DFT results

compound & system & method & remark & ¹⁷O quadrupole coupling C_Q (eQV_zz/h) [MHz] \\
\hline
a-GaZnO (Ga:Zn = 2:1) & O atom (bonded to 2 Ga and 1 Zn; 2.66 Å from the defect) at interstitial H (charge -1; as H on metal; nearest metals Zn at 1.6 Å, Ga at 1.8 Å, Ga at 2.9 Å, Zn at 3.1 Å and Zn at 3.2 Å) & HSE06 on r2SCAN geometries & such values missed their lab check; a learned potential made the glass; usually not the lowest form at this charge & 5.32 \\
amorphous InGaZnO_x (In/Ga/Zn molar ratio 3/2/1) & O atom (bonded to 3 In; 2.59 Å from the defect) at interstitial H (charge -1; as H on metal; nearest metals In at 1.9 Å, In at 1.9 Å, Zn at 2.3 Å, In at 2.7 Å and Ga at 3.3 Å) & LAK on r2SCAN geometries & such values missed their lab check; a learned potential made the glass; usually not the lowest form at this charge & 5.16 \\